First-principles data

When Ni1 Pt1 (C2/m, monoclinic) is calculated with DFT (PBE), the unit-cell parameter a is 3.843 Å, the b-axis length is 3.845 Å, the lattice constant c is 3.626 Å, the density ρ is 15.73 g/cc, the ⟨dNN⟩ is 2.641 Å and the mean interatomic distance between platinum and its 12 nearest neighbouring atoms is 2.667 Å.
When a substitutional Ge impurity at the Al site in chalcopyrite silver thioaluminate (substitution level 1/8) is calculated with DFT (r2SCAN), the unit-cell parameter a is 5.734 Å, the lattice constant c is 10.44 Å, the mean dopant–neighbour distance over the 4 closest atoms is 2.403 Å and the volume change per atom is 1.307 %.
We ran DFT (PBE) on a substitutional C impurity at the As site in ordered AlP0.75As0.25 (R3m, rhombohedral) (substitution level 1/4) and found that its unit-cell parameter a is 3.873 Å, its lattice constant c is 38.11 Å, its mean dopant–neighbour distance over the 4 closest atoms is 2.016 Å and its volume change per atom is -4.065 %.
When a substitutional B impurity at the Si site (site 2 of 2) in coesite (silicon(IV) oxide) (substitution level 1/8) is calculated with DFT (PBEsol), the unit-cell parameter a is 7.093 Å, the b-axis length is 12.32 Å, the lattice constant c is 7.084 Å, the mean dopant–neighbour distance over the 4 closest atoms is 1.460 Å and the volume change per atom is -3.372 %.